{"compound": "hexagonal Mg14MnBi", "space_group": "P-6m2", "system": "substitutional Cd impurity at the Mg site (next to 2 Bi and 10 Mg), 1/42 substitution", "method": "PBEsol+DMFT", "maximum PM-phase persistent d-shell moment [μB]": 3.369, "max. instantaneous d moment [μB]": 3.484}
{"compound": "Sr2TaTiNi2As4", "space_group": "C222", "method": "PBEsol+DMFT", "maximum PM-phase persistent d-shell moment [μB]": 0.275, "max. instantaneous d moment [μB]": 1.639, "effective mass enhancement": 1.211}
{"compound": "tetragonal Ta2FeIr2NiZn2", "space_group": "P-4m2", "system": "neutral Zn on the Ta site, 32 atoms per supercell", "method": "PBEsol+DMFT", "maximum PM-phase persistent d-shell moment [μB]": 0.903, "max. instantaneous d moment [μB]": 1.919}
{"compound": "cubic NbCo4Al", "space_group": "F-43m", "system": "substitutional Ta impurity at the Nb site, 1/4 substitution", "method": "PBEsol+DMFT", "maximum PM-phase persistent d-shell moment [μB]": 0.238, "max. instantaneous d moment [μB]": 1.742}
{"compound": "FeCr2Se4", "space_group": "C2/m", "system": "(010) surface, 3.6 Å film", "method": "PBEsol+DMFT", "maximum PM-phase persistent d-shell moment [μB]": 3.154, "max. instantaneous d moment [μB]": 3.479}
{"compound": "SbTe", "space_group": "P-3m1", "system": "Mo substituting for Sb (site 1 of 3), 1 in 18", "method": "PBEsol+DMFT", "maximum PM-phase persistent d-shell moment [μB]": 2.652, "max. instantaneous d moment [μB]": 2.961}
{"compound": "hexagonal Y2NiAs2", "space_group": "P6_3/mmc", "method": "PBEsol+DMFT", "maximum PM-phase persistent d-shell moment [μB]": 0.029, "max. instantaneous d moment [μB]": 0.958, "effective mass enhancement": 1.104}
{"compound": "MgMnBi2S4Cl2", "space_group": "C2/m", "system": "neutral H interstitial, 30-atom cell", "method": "PBEsol+DMFT", "remark": "not the ground state", "maximum PM-phase persistent d-shell moment [μB]": 4.799, "max. instantaneous d moment [μB]": 4.820}
{"compound": "tetragonal FeCo2Pt", "space_group": "I-4m2", "system": "(100) facet, slab thickness = 5.4 Å", "method": "PBEsol+DMFT", "maximum PM-phase persistent d-shell moment [μB]": 2.820, "max. instantaneous d moment [μB]": 2.953}
{"compound": "SrRuCoAs2", "space_group": "I-4m2", "method": "PBEsol+DMFT", "maximum PM-phase persistent d-shell moment [μB]": 0.084, "max. instantaneous d moment [μB]": 1.466}
{"compound": "CaMn4Al8", "space_group": "I4/mmm", "method": "PBEsol+DMFT", "remark": "not the ground state", "maximum PM-phase persistent d-shell moment [μB]": 1.214, "max. instantaneous d moment [μB]": 2.274}
{"compound": "C15 TaCo2", "space_group": "Fd-3m", "system": "substitutional Al impurity at the Co site, 1/16 substitution", "method": "PBEsol+DMFT", "maximum PM-phase persistent d-shell moment [μB]": 0.247, "max. instantaneous d moment [μB]": 1.499}
{"compound": "monoclinic Co5Pt2", "space_group": "C2/m", "method": "PBEsol+DMFT", "maximum PM-phase persistent d-shell moment [μB]": 0.936, "max. instantaneous d moment [μB]": 1.685, "effective mass enhancement": 2.383}
{"compound": "monoclinic Na2ScCrSe4", "space_group": "P2/m", "system": "neutral Na monovacancy (site 2 of 2), 32 atoms per supercell", "method": "PBEsol+DMFT", "maximum PM-phase persistent d-shell moment [μB]": 3.257, "max. instantaneous d moment [μB]": 3.462}
{"compound": "cubic Cs2InCrBr6", "space_group": "Fm-3m", "system": "neutral O interstitial, 30 atoms per supercell", "method": "PBEsol+DMFT", "remark": "not the ground state", "maximum PM-phase persistent d-shell moment [μB]": 4.058, "max. instantaneous d moment [μB]": 4.127}
{"compound": "trigonal Ta2MoSi2C5", "space_group": "P3m1", "system": "neutral C on the Mo site, 40 atoms per supercell", "method": "PBEsol+DMFT", "maximum PM-phase persistent d-shell moment [μB]": 0.191, "max. instantaneous d moment [μB]": 1.753}